1. N vacancy with added OH near the interface of Si3N4 on the polar faces of GaN, 1.4 Å into the GaN from interface 1, the Ga face, (0001), of GaN against Si3N4: HSE06 hybrid DFT (remark: one site in one model; the passivant doesn't stay bonded at the defect; this method missed its lab check) isotropic Ga-69 hyperfine coupling of the atom with the most spin (charge state +1) 1606.4 MHz
2. a Ga vacancy near the interface of HfO2 on GaAs(110), 5.0 Å into the GaAs from interface 2, the lower (110) face of GaAs against HfO2, at a site bonded to 4 As: HSE06 hybrid DFT (remark: one site in one model; the defect moves or rebonds away from this site; this method missed its lab check) isotropic Ga-69 hyperfine coupling of the atom with the most spin (charge state 0) 1253.5 MHz